DFT results

Si(nPr)Cl3 adsorbed on bare Ru(0001), coverage 0.99 per nm², intact
functional: vdW-DF2
remark: the same calculation in r2SCAN+rVV10 missed its lab check; at best metastable, as a reacted form is lower in r2SCAN+rVV10
electronic adsorption energy ΔE_ads, exothermic negative: -0.59 eV